Relaxed structures from a DFT study of an ordered monolayer of the phosphonic acid C10H6F17O3P (R-PO(OH)2 → RPO3H* + ½ H2, R = 1H,1H,2H,2H-perfluorodecyl) on bare WC(0001), ending in W

They can include metastable forms, forms that only their symmetry keeps from distorting, and reference structures, such as a clean host or a free molecule. Many lattices were held, and may come from another functional. Learned potentials proposed many of the starting structures, and made any amorphous part.

A slab (22 C, 17 F, 5 H, 3 O, 1 P and 16 W atoms), relaxed in rev-vdW-DF2 with the first 12 atoms held:
64
Lattice="-5.0353 -2.9071 0 2.5176 -4.3607 0 0 0 42" pbc="T T F"
W -2.518 -4.361 1
W 0 -2.907 1
W -2.518 -1.454 1
W 0 0 1
C -0.839 -4.361 2.416
C -3.357 -2.907 2.416
C 1.678 -2.907 2.416
C -0.839 -1.454 2.416
W -2.518 -4.361 3.833
W 0 -2.907 3.833
W -2.518 -1.454 3.833
W 0 0 3.833
C -0.84 -4.361 5.259
C -3.357 -2.907 5.258
C 1.678 -2.906 5.258
C -0.839 -1.453 5.258
W -0.001 -5.814 6.685
W -2.517 -4.36 6.687
W -5.034 -2.907 6.685
W -0.003 -2.908 6.686
C -3.363 -5.802 8.115
C -0.846 -4.366 8.135
C -3.34 -2.905 8.122
C -0.849 -1.463 8.118
W 0.01 -5.806 9.523
W -2.537 -4.37 9.54
W -5.033 -2.907 9.455
W 0.011 -2.909 9.509
O -2.565 -4.164 11.722
O -2.323 -1.542 11.736
O -0.248 -3.061 11.871
H 0.037 -4.02 11.963
P -1.853 -2.917 12.226
H -1.545 -6.705 13.907
C -1.934 -2.881 14.023
H -1.485 -1.928 14.346
H -3.749 -4.03 14.395
H -1.324 -3.697 14.444
C -3.393 -2.993 14.499
F 1.741 -3.57 15.89
F -0.716 -5.562 16.042
C -3.487 -2.563 15.952
F -0.118 -1.261 16.435
C -4.88 -2.836 16.604
F -2.526 -3.205 16.696
C -2.487 -6.844 18.129
F 0.199 -3.525 18.118
F -2.228 -5.511 18.27
F -1.627 -1.216 18.624
C 1.15 -4.246 18.78
F -4.058 -3.199 18.801
C 1.065 -3.903 20.316
F -1.285 -3.48 20.335
F 1.323 -2.572 20.472
F -0.604 -5.54 20.822
F 2.018 -4.623 20.973
C -0.328 -4.211 20.978
C -0.407 -3.883 22.51
F -2.786 -3.492 22.578
F -0.148 -2.558 22.7
F -2.078 -5.503 23.123
F 0.525 -4.622 23.179
C -1.793 -4.183 23.176
F -1.727 -3.808 24.473

A slab (22 C, 17 F, 5 H, 3 O, 1 P and 16 W atoms), relaxed in rev-vdW-DF2 with the first 12 atoms held:
64
Lattice="-5.0353 2.9071 0 0 -5.8142 0 0 0 42" pbc="T T F"
W 0 -2.907 1
W -2.518 -1.453 1
W 0 0 1
W -2.518 1.454 1
C -0.839 -4.361 2.416
C -3.357 -2.907 2.416
C -0.839 -1.453 2.416
C -3.357 0 2.416
W 0 -2.907 3.833
W -2.518 -1.453 3.833
W 0 0 3.833
W -2.518 1.454 3.833
C -0.839 -4.361 5.258
C -3.357 -2.908 5.257
C -0.839 -1.453 5.257
C -3.357 0.001 5.258
W -2.517 -4.36 6.686
W 0 -2.907 6.686
W -2.518 -1.455 6.681
W 0 0 6.683
C -0.848 -4.343 8.124
C -3.342 -2.914 8.117
C -0.845 -1.468 8.116
C -3.36 0.005 8.126
W -0.007 0.004 9.447
W -2.525 -1.45 9.496
W -5.03 0.004 9.54
W -2.517 1.448 9.543
O -0.163 -2.866 11.719
O -2.437 -4.18 11.769
O -2.48 -1.647 11.793
H -2.128 -0.753 12.032
P -1.595 -2.992 12.218
H -0.402 -1.038 13.889
C -1.592 -2.899 14.019
H -2.613 -2.608 14.317
H -1.415 -3.908 14.423
C -0.545 -1.905 14.558
H -4.6 0.512 14.658
F -2.119 -0.579 15.735
F -4.728 -2.314 15.893
C -0.997 -1.381 15.907
F -1.372 -2.43 16.716
F -3.801 1.647 16.7
C -4.958 2.376 16.658
F -3.99 -1.038 18.134
C -0.296 -0.107 18.12
F -1.462 0.604 18.077
F -0.488 -1.254 18.832
C -4.263 -2.151 18.877
F -3.124 -2.893 19.006
F -0.641 -3.631 20.174
C -4.724 -1.692 20.313
F -2.867 -0.213 20.467
F -0.22 -5.665 20.972
C -3.572 -1.12 21.201
F -2.742 -2.149 21.548
F -4.219 0.922 22.264
C -4.078 -0.408 22.518
F -0.255 -3.814 22.898
F -1.845 -0.248 23.378
C -3.11 -0.568 23.735
F -3.133 -1.834 24.203
F -3.508 0.266 24.72

A slab (22 C, 17 F, 5 H, 3 O, 1 P and 16 W atoms), relaxed in rev-vdW-DF2 with the first 12 atoms held:
64
Lattice="-5.0353 -2.9071 0 2.5176 -4.3607 0 0 0 42" pbc="T T F"
W -2.518 -4.361 1
W 0 -2.907 1
W -2.518 -1.454 1
W 0 0 1
C -0.839 -4.361 2.416
C -3.357 -2.907 2.416
C 1.678 -2.907 2.416
C -0.839 -1.454 2.416
W -2.518 -4.361 3.833
W 0 -2.907 3.833
W -2.518 -1.454 3.833
W 0 0 3.833
C -0.84 -4.36 5.258
C -3.358 -2.906 5.258
C 1.678 -2.907 5.258
C -0.839 -1.453 5.259
W -2.519 -4.361 6.685
W 2.516 -4.36 6.687
W 0.001 -2.907 6.684
W -2.516 -1.453 6.685
C -0.828 -4.359 8.117
C -3.367 -2.897 8.116
C 1.667 -2.924 8.123
C -0.834 -1.448 8.133
W -2.513 -4.373 9.456
W -5.012 -2.902 9.543
W -0.02 -2.903 9.518
W -2.527 -1.459 9.505
O -0.26 -2.849 11.735
O 0.068 -0.231 11.746
O 0.23 -5.624 11.833
H -0.036 -4.657 11.923
P -0.692 -1.458 12.222
H -1.466 -3.58 13.973
C -0.693 -1.528 14.021
H 0.355 -1.703 14.319
H 1.527 -4.909 14.428
C -1.606 -2.649 14.546
H -2.665 -2.361 14.462
F -2.05 -5.18 15.947
C -1.283 -2.941 15.999
F 0.016 -3.418 16.096
F -3.518 -3.588 16.45
C -2.227 -4.007 16.646
F -1.349 -1.783 16.736
F -2.838 -6.509 18.157
C -2.01 -4.27 18.177
F -0.725 -4.697 18.351
F 0.778 -1.977 18.697
C -2.975 -5.33 18.83
F -2.178 -3.082 18.824
C -2.693 -5.587 20.358
F 1.289 -4.823 20.377
F -1.451 -6.138 20.478
F -2.712 -4.388 21.006
F 0.079 -3.078 21.035
C 1.322 -3.645 21.066
C 1.679 -3.971 22.561
F -4.747 -3.285 22.587
F -2.258 -1.543 22.715
F -3.12 -5.72 23.244
C 0.575 -4.752 23.348
F -0.542 -4.007 23.494
F 1.059 -5.05 24.574

A slab (25 C, 17 F, 5 H, 3 O, 1 P and 20 W atoms), relaxed in rev-vdW-DF2 with the first 15 atoms held:
71
Lattice="-5.0353 -5.8142 0 2.5176 -4.3607 0 0 0 42" pbc="T T F"
W -2.518 -7.268 1
W 0 -5.814 1
W -2.518 -4.361 1
W 0 -2.907 1
W 0 0 1
C -0.839 -7.268 2.416
C -3.357 -5.814 2.416
C -0.839 -4.361 2.416
C 1.678 -2.907 2.416
C -0.839 -1.454 2.416
W -2.518 -7.268 3.833
W 0 -5.814 3.833
W -2.518 -4.361 3.833
W 0 -2.907 3.833
W 0 0 3.833
C -0.838 -7.268 5.259
C -3.356 -5.813 5.257
C -0.839 -4.361 5.259
C 1.678 -2.906 5.256
C -0.84 -1.453 5.257
W -2.514 -7.266 6.684
W -0.001 -5.815 6.686
W -2.516 -4.359 6.686
W -0.004 -2.909 6.682
W -0.001 -0.001 6.682
C -0.818 -7.268 8.13
C -3.343 -5.798 8.114
C -0.844 -4.37 8.139
C 1.666 -2.907 8.114
C -0.857 -1.463 8.12
W -2.525 -7.284 9.467
W -5.013 -5.822 9.463
W -0.001 -5.803 9.543
W 0.012 -2.885 9.497
W -2.535 -4.368 9.553
O -0.088 -5.7 11.703
O -2.29 -4.302 11.694
H 0.958 -3.233 11.761
O -0.038 -3.112 11.82
P -0.87 -4.491 12.207
F 1.838 -4.846 13.649
C -0.947 -4.448 14.021
H -1.925 -3.993 14.234
H 0.294 -2.666 14.247
H -0.988 -5.488 14.384
F -2.246 -8.225 14.576
C 0.126 -3.627 14.755
C 1.442 -4.345 14.88
F -3.764 -5.755 15.172
C -2.355 -9.339 15.37
F 1.319 -5.439 15.731
H -0.221 -3.401 15.773
F -1.648 -6.638 16.639
F -2.591 -3.845 16.649
C -2.353 -8.895 16.876
C -1.259 -7.813 17.211
F 1.46 -2.549 17.188
F -4.667 -5.641 17.647
F -0.324 -5.285 18.393
F -1.258 -2.474 18.556
C -1.007 -7.563 18.741
C 0.047 -6.429 19.039
F -2.196 -7.229 19.32
F -3.063 -4.357 19.301
F 1.218 -3.924 20.143
C 0.217 -6.076 20.557
F 0.062 -1.234 20.586
C 1.371 -5.06 20.862
F -0.942 -5.523 21.013
F -2.041 -2.851 21.267
F 1.326 -4.748 22.175

A slab (25 C, 17 F, 5 H, 3 O, 1 P and 20 W atoms), relaxed in rev-vdW-DF2 with the first 15 atoms held:
71
Lattice="-5.0353 -5.8142 0 2.5176 -4.3607 0 0 0 42" pbc="T T F"
W -2.518 -7.268 1
W 0 -5.814 1
W -2.518 -4.361 1
W 0 -2.907 1
W 0 0 1
C -0.839 -7.268 2.416
C -3.357 -5.814 2.416
C -0.839 -4.361 2.416
C 1.678 -2.907 2.416
C -0.839 -1.454 2.416
W -2.518 -7.268 3.833
W 0 -5.814 3.833
W -2.518 -4.361 3.833
W 0 -2.907 3.833
W 0 0 3.833
C -0.838 -7.267 5.257
C -3.357 -5.813 5.256
C -0.838 -4.361 5.259
C 1.677 -2.907 5.257
C -0.839 -1.454 5.258
W -2.517 -7.267 6.682
W 0.001 -5.814 6.686
W -2.514 -4.358 6.683
W 2.514 -4.362 6.684
W -0.003 -2.908 6.686
C -0.824 -7.262 8.121
C -3.353 -5.803 8.114
C -0.831 -4.361 8.139
C 1.656 -2.91 8.114
C -0.852 -1.473 8.129
W -2.523 -7.29 9.462
W -5.019 -5.813 9.467
W -0.012 -5.808 9.539
W -2.544 -4.364 9.504
W 0.015 -2.895 9.551
O -0.104 -5.715 11.692
O -0.121 -3.084 11.713
O -2.305 -4.348 11.838
H -2.797 -5.197 11.987
P -0.69 -4.403 12.203
H -0.951 -6.616 14.012
C -0.568 -4.446 14.005
F -3.384 -5.689 14.097
H 0.512 -4.326 14.195
H -1.055 -3.551 14.421
C -1.053 -5.745 14.683
C -2.492 -5.668 15.16
F -2.845 -8.004 15.42
H -0.432 -5.94 15.569
F -2.704 -4.479 15.832
F -0.213 -0.874 15.822
C -2.889 -6.831 16.129
C -4.298 -6.735 16.809
F 0.169 -3.229 16.991
F -1.945 -6.87 17.12
F -4.358 -5.586 17.538
C 0.381 -2.122 17.767
F 0.613 -5.79 17.857
F -1.896 -4.033 18.517
F -3.608 -8.169 18.608
C -0.89 -1.876 18.659
C -1.404 -3.146 19.43
F -0.585 -0.914 19.572
F -1.059 -6.612 19.842
F -0.35 -3.713 20.086
F -3.626 -4.997 20.34
C -0.012 -7.215 20.48
C -3.099 -4.114 21.215
F 0.468 -6.382 21.446
F -2.136 -4.725 21.937
F -1.56 -8.064 22.053

A slab (25 C, 17 F, 5 H, 3 O, 1 P and 20 W atoms), relaxed in rev-vdW-DF2 with the first 15 atoms held:
71
Lattice="-5.0353 -5.8142 0 2.5176 -4.3607 0 0 0 42" pbc="T T F"
W -2.518 -7.268 1
W 0 -5.814 1
W -2.518 -4.361 1
W 0 -2.907 1
W 0 0 1
C -0.839 -7.268 2.416
C -3.357 -5.814 2.416
C -0.839 -4.361 2.416
C 1.678 -2.907 2.416
C -0.839 -1.454 2.416
W -2.518 -7.268 3.833
W 0 -5.814 3.833
W -2.518 -4.361 3.833
W 0 -2.907 3.833
W 0 0 3.833
C -0.838 -7.267 5.258
C -3.357 -5.813 5.256
C -0.838 -4.361 5.26
C 1.677 -2.907 5.257
C -0.84 -1.454 5.258
W -2.517 -7.267 6.681
W 0.001 -5.814 6.688
W -2.514 -4.358 6.683
W 2.514 -4.363 6.682
W -0.004 -2.908 6.687
C -0.824 -7.264 8.125
C -3.355 -5.804 8.107
C -0.834 -4.358 8.142
C 1.66 -2.911 8.113
C -0.852 -1.472 8.131
W -2.523 -7.284 9.459
W -5.019 -5.814 9.466
W -0.02 -5.803 9.535
W -2.545 -4.373 9.508
W 0.027 -2.894 9.548
O 0.022 -3.108 11.732
O -0.249 -5.725 11.757
O -2.299 -4.206 11.794
H -2.635 -3.276 11.952
P -0.711 -4.342 12.231
C -0.728 -4.32 14.048
F -0.873 -7.662 14.056
H -2.353 -5.806 14.058
H 0.213 -4.806 14.348
H -0.651 -3.269 14.371
C -1.916 -5.044 14.72
F -4.636 -5.841 14.837
C -3.02 -4.099 15.125
F -2.849 -8.204 15.471
C -1.839 -9.114 15.629
H -1.58 -5.558 15.632
F -2.592 -3.219 16.112
F 0.868 -4.336 16.767
C -4.373 -5.203 17.129
F -0.182 -1.61 17.078
F -3.208 -5.863 17.415
C 1.978 -4.717 17.475
F -1.919 -8.45 17.909
F -0.733 -5.276 18.806
F -1.824 -2.61 18.826
C 1.577 -4.734 18.991
F 1.136 -3.487 19.328
C 0.43 -5.744 19.356
F 0.172 -0.678 19.726
F -1.537 -7.516 20.53
C 0.225 -5.928 20.904
F -2.126 -5.486 21.141
C -1.196 -6.454 21.296
F -1.371 -2.467 21.351
F 0.419 -4.745 21.553
F -1.182 -6.835 22.59

A slab (25 C, 17 F, 5 H, 3 O, 1 P and 20 W atoms), relaxed in rev-vdW-DF2 with the first 15 atoms held:
71
Lattice="-5.0353 -5.8142 0 2.5176 -4.3607 0 0 0 42" pbc="T T F"
W -2.518 -7.268 1
W 0 -5.814 1
W -2.518 -4.361 1
W 0 -2.907 1
W 0 0 1
C -0.839 -7.268 2.416
C -3.357 -5.814 2.416
C -0.839 -4.361 2.416
C 1.678 -2.907 2.416
C -0.839 -1.454 2.416
W -2.518 -7.268 3.833
W 0 -5.814 3.833
W -2.518 -4.361 3.833
W 0 -2.907 3.833
W 0 0 3.833
C -3.356 -8.72 5.257
C -0.839 -7.268 5.26
C -3.355 -5.814 5.259
C -0.84 -4.361 5.258
C -0.84 -1.453 5.257
W -2.514 -7.266 6.686
W -5.033 -5.814 6.682
W -0.004 -5.814 6.684
W -2.516 -4.36 6.687
W -0.003 -2.908 6.682
C -3.353 -8.711 8.11
C -0.833 -7.265 8.14
C -3.341 -5.811 8.129
C -0.852 -4.378 8.126
C -0.858 -1.456 8.11
W -2.543 -7.283 9.514
W 0.022 -5.798 9.541
W -2.535 -4.35 9.534
W 0.019 -2.904 9.463
W -0.002 -0.018 9.461
O 0.027 -5.992 11.684
O -2.715 -4.26 11.733
O -2.256 -7.109 11.946
H -2.555 -6.157 12.036
P -0.643 -7.243 12.242
H -0.72 -3.052 13.525
C -0.341 -7.221 14.02
H 1.283 -5.778 13.98
C -1.374 -2.484 14.21
H -3.095 -3.855 14.433
H -0.993 -6.483 14.515
F 1.421 -2.617 15.122
C -0.903 -2.765 15.62
F 0.345 -0.752 15.664
F -0.778 -4.132 15.808
C 0.465 -2.088 15.956
F -1.821 -2.312 16.542
F -2.423 -6.353 17.082
F -1.771 -8.474 17.154
C 0.942 -2.224 17.444
C -2.617 -7.555 17.706
F 0.856 -3.536 17.807
F 0.094 -1.491 18.222
F -0.493 -5.838 18.952
F -2.485 -3.64 19.001
C -2.274 -7.391 19.234
C -0.772 -7.039 19.54
F -3.046 -6.388 19.742
F -2.592 -8.561 19.861
F -0.589 -3.038 20.84
F 1.328 -5.285 20.901
C -0.426 -6.931 21.065
C -1.464 -2.158 21.375
F -1.233 -6.002 21.653
F -3.157 -3.782 21.654
F -1.302 -2.15 22.717

A slab (28 C, 17 F, 5 H, 3 O, 1 P and 24 W atoms), relaxed in rev-vdW-DF2 with the first 18 atoms held:
78
Lattice="-7.5529 -4.3607 0 2.5176 -4.3607 0 0 0 42" pbc="T T F"
W -5.035 -5.814 1
W -2.518 -4.361 1
W -5.035 -2.907 1
W 0 -2.907 1
W -2.518 -1.454 1
W 0 0 1
C -3.357 -5.814 2.416
C -5.875 -4.361 2.416
C -0.839 -4.361 2.416
C -3.357 -2.907 2.416
C 1.678 -2.907 2.416
C -0.839 -1.454 2.416
W -5.035 -5.814 3.833
W -2.518 -4.361 3.833
W -5.035 -2.907 3.833
W 0 -2.907 3.833
W -2.518 -1.454 3.833
W 0 0 3.833
C -3.355 -5.814 5.257
C -5.875 -4.361 5.256
C -0.839 -4.362 5.26
C -3.354 -2.908 5.259
C 1.677 -2.908 5.257
C -0.841 -1.455 5.258
W -5.034 -5.816 6.679
W -2.514 -4.359 6.688
W -5.031 -2.906 6.682
W -0.003 -2.908 6.686
W -2.516 -1.454 6.689
W -0.005 -0.003 6.682
C -3.349 -5.801 8.117
C -5.879 -4.363 8.103
C -0.832 -4.359 8.141
C -3.341 -2.903 8.132
C 1.663 -2.911 8.115
C -0.85 -1.47 8.129
W -5.024 -5.822 9.47
W -0.02 -5.81 9.534
W -7.525 -4.353 9.469
W -2.536 -4.369 9.518
W -5.056 -2.93 9.466
W 0.024 -2.895 9.541
O -0.258 -5.742 11.745
O 0.074 -3.124 11.664
O -2.252 -4.174 11.921
H -2.546 -3.218 12.019
P -0.642 -4.34 12.236
F -0.39 -0.654 13.05
H 1.078 -2.666 13.812
F -3.974 -7.018 13.909
F -5.645 -4.707 13.991
C -0.434 -4.221 14.036
C 2.075 -4.47 14.312
H -1.263 -3.605 14.422
C 0.894 -3.546 14.443
H -0.543 -5.222 14.479
C -6.566 -3.865 14.55
F -0.588 -1.18 15.197
F -3.908 -3.187 15.33
H 0.835 -3.216 15.49
F -2.677 -5.863 15.998
C -6.152 -3.674 16.046
C -2.34 -7.164 16.243
F -5.96 -4.909 16.593
F -4.651 -7.411 16.721
F -1.889 -2.849 17.137
F -0.415 -5.254 17.207
C -4.208 -2.886 17.672
C -2.839 -2.122 17.798
F -3.963 -4.188 17.99
F -2.58 -6.729 18.571
F 1.883 -4.724 18.705
F -0.036 -2.453 19.034
C -2.373 -1.91 19.279
C -0.877 -1.476 19.434
F -0.625 -5.295 19.84
F -2.542 -3.067 19.981
F -0.638 -1.206 20.735

A slab (28 C, 17 F, 5 H, 3 O, 1 P and 24 W atoms), relaxed in rev-vdW-DF2 with the first 18 atoms held:
78
Lattice="-7.5529 -4.3607 0 2.5176 -4.3607 0 0 0 42" pbc="T T F"
W -5.035 -5.814 1
W -2.518 -4.361 1
W -5.035 -2.907 1
W 0 -2.907 1
W -2.518 -1.454 1
W 0 0 1
C -3.357 -5.814 2.416
C -5.875 -4.361 2.416
C -0.839 -4.361 2.416
C -3.357 -2.907 2.416
C 1.678 -2.907 2.416
C -0.839 -1.454 2.416
W -5.035 -5.814 3.833
W -2.518 -4.361 3.833
W -5.035 -2.907 3.833
W 0 -2.907 3.833
W -2.518 -1.454 3.833
W 0 0 3.833
C -3.359 -5.816 5.257
C -5.875 -4.363 5.259
C -0.838 -4.36 5.256
C -3.357 -2.908 5.256
C 1.679 -2.908 5.26
C -0.837 -1.453 5.258
W -5.039 -5.817 6.689
W -2.517 -4.363 6.68
W -5.039 -2.911 6.682
W 0.002 -2.905 6.686
W -2.513 -1.451 6.681
W 0 -0.002 6.688
C -3.371 -5.816 8.118
C -5.887 -4.373 8.133
C -0.828 -4.347 8.114
C -3.353 -2.906 8.103
C 1.672 -2.913 8.14
C -0.821 -1.451 8.128
W -5.033 -8.703 9.536
W -5.016 -5.805 9.517
W -2.517 -4.374 9.471
W -5.006 -2.903 9.468
W -0.023 -2.916 9.545
W -2.541 -1.474 9.466
O -5.03 -8.515 11.718
O 0.133 -3.025 11.673
O -5.31 -5.995 12.016
H -5.986 -5.258 12.084
P 1.544 -3.098 12.255
H 0.601 -5.435 13.279
H -0.677 -4.3 13.748
C 0.324 -4.665 14.02
C 1.324 -3.486 14.005
H -5.252 -8.117 14.436
F -3.218 -2.981 14.487
H 0.925 -2.622 14.559
F -2.086 -5.712 15.088
C 0.245 -5.349 15.366
C -3.456 -2.016 15.434
F -1.094 -1.678 15.623
F -4.693 -4.706 15.961
F 0.094 -4.429 16.375
F -3.526 -7.403 16.531
C -3.689 -2.708 16.821
C -4.903 -3.713 16.876
F -2.554 -3.392 17.15
F -6.19 -6.341 17.468
F -1.39 -6.093 17.749
F 0.064 -0.284 18.08
C -5.123 -4.369 18.295
C -6.356 -5.341 18.385
F -4 -5.073 18.619
F -0.234 -3.56 19.021
F -5.303 -3.372 19.207
F -1.406 -1.845 19.745
C -6.558 -6.002 19.795
C -0.27 -2.557 19.92
F -5.472 -6.774 20.087
F -6.676 -5.027 20.741
F -0.282 -3.088 21.163

A slab (28 C, 17 F, 5 H, 3 O, 1 P and 24 W atoms), relaxed in rev-vdW-DF2 with the first 18 atoms held:
78
Lattice="-5.0353 5.8142 0 -5.0353 -2.9071 0 0 0 42" pbc="T T F"
W -2.518 -1.453 1
W -5.035 0 1
W 0 0 1
W -7.553 1.454 1
W -2.518 1.454 1
W -5.035 2.907 1
C -5.875 -1.453 2.416
C -3.357 0 2.416
C -5.875 1.454 2.416
C -8.392 2.907 2.416
C -3.357 2.907 2.416
C -5.875 4.361 2.416
W -2.518 -1.453 3.833
W -5.035 0 3.833
W 0 0 3.833
W -7.553 1.454 3.833
W -2.518 1.454 3.833
W -5.035 2.907 3.833
C -5.874 -1.453 5.259
C -3.356 0.001 5.259
C -5.874 1.454 5.26
C -8.391 2.907 5.257
C -3.356 2.907 5.261
C -5.873 4.359 5.258
W -5.036 0.004 6.687
W -7.553 1.453 6.687
W -2.519 1.456 6.688
W -5.036 2.907 6.69
W -7.55 4.361 6.685
W -5.036 5.812 6.684
C -5.894 -1.452 8.115
C -3.346 0.019 8.117
C -5.881 1.47 8.131
C -8.388 2.898 8.114
C -3.361 2.902 8.146
C -5.868 4.346 8.12
W -5.032 -2.888 9.467
W -2.536 -1.449 9.47
W -5.024 -0.024 9.468
W -7.556 1.462 9.512
W -5.044 2.916 9.549
W -2.503 1.45 9.558
O -2.554 1.627 11.749
O -4.846 2.886 11.726
O -7.711 1.322 11.828
H -6.76 1.42 12.089
P -3.411 2.786 12.23
F -6.193 4.396 13.61
C -3.42 2.816 14.034
H -8.825 2.07 14.195
H -7.4 -0.146 14.353
H -3.889 1.876 14.367
C -4.073 4.04 14.701
C -5.596 4.01 14.781
F -3.318 -0.67 15.033
F -6.051 2.725 15.065
F -0.765 0.428 15.536
H -3.695 4.102 15.732
C -6.133 4.962 15.904
C -2.639 -0.904 16.195
F -5.384 0.219 16.496
F -7.98 3.655 16.641
F -2.908 1.39 16.794
F -5.484 4.665 17.074
C -3.135 0.129 17.277
C -4.662 0.015 17.639
F -7.385 1.236 17.879
F -4.911 -1.24 18.112
F -4.859 2.305 18.307
F -2.414 -0.045 18.418
C -5.153 1.04 18.727
C -6.691 0.978 19.027
F -7.012 -0.272 19.469
F -6.941 3.266 19.741
F -4.488 0.792 19.892
C -7.2 1.992 20.106
F -8.541 1.841 20.22
F -6.631 1.75 21.304

A slab (28 C, 17 F, 5 H, 3 O, 1 P and 24 W atoms), relaxed in rev-vdW-DF2 with the first 18 atoms held:
78
Lattice="-7.5529 -4.3607 0 2.5176 -4.3607 0 0 0 42" pbc="T T F"
W -5.035 -5.814 1
W -2.518 -4.361 1
W -5.035 -2.907 1
W 0 -2.907 1
W -2.518 -1.454 1
W 0 0 1
C -3.357 -5.814 2.416
C -5.875 -4.361 2.416
C -0.839 -4.361 2.416
C -3.357 -2.907 2.416
C 1.678 -2.907 2.416
C -0.839 -1.454 2.416
W -5.035 -5.814 3.833
W -2.518 -4.361 3.833
W -5.035 -2.907 3.833
W 0 -2.907 3.833
W -2.518 -1.454 3.833
W 0 0 3.833
C -3.358 -5.815 5.259
C -5.874 -4.364 5.258
C -0.838 -4.36 5.257
C -3.356 -2.907 5.256
C 1.68 -2.908 5.26
C -0.838 -1.454 5.258
W -5.038 -5.817 6.688
W -2.516 -4.363 6.681
W -5.037 -2.911 6.682
W 0.002 -2.904 6.686
W -2.513 -1.45 6.682
W 0 -0.001 6.686
C -3.372 -5.817 8.122
C -5.89 -4.371 8.127
C -0.824 -4.343 8.116
C -3.351 -2.905 8.103
C 1.675 -2.913 8.138
C -0.822 -1.451 8.126
W -5.035 -8.708 9.538
W -5.021 -5.801 9.511
W -2.513 -4.369 9.474
W -5.005 -2.905 9.467
W -0.017 -2.906 9.55
W -2.539 -1.474 9.468
O 2.432 -4.267 11.661
O 0.21 -2.859 11.667
H -4.135 -6.168 12.049
O -5.122 -6.071 11.994
P 1.604 -3.114 12.23
H 0.538 -5.382 13.212
H -0.67 -4.198 13.759
C 0.319 -4.623 13.985
C 1.38 -3.499 13.977
H -5.209 -8.2 14.389
F -3.171 -2.991 14.429
H 1.038 -2.62 14.543
F -2.075 -5.735 14.98
C 0.249 -5.342 15.312
C -3.442 -2.02 15.362
F -1.089 -1.676 15.548
F -4.697 -4.699 15.868
F 0.101 -4.447 16.343
F -3.531 -7.396 16.442
C -3.699 -2.704 16.748
C -4.91 -3.711 16.789
F -2.565 -3.379 17.099
F -6.246 -6.324 17.375
F -1.423 -6.085 17.665
F 0.049 -0.233 17.979
C -5.134 -4.378 18.201
C -6.391 -5.318 18.29
F -4.026 -5.116 18.503
F -0.256 -3.564 18.971
F -5.277 -3.391 19.129
F -1.459 -1.821 19.563
C -6.615 -5.965 19.702
C -0.33 -2.517 19.818
F -5.534 -6.734 20.02
F -6.749 -4.979 20.634
F -0.392 -2.99 21.083
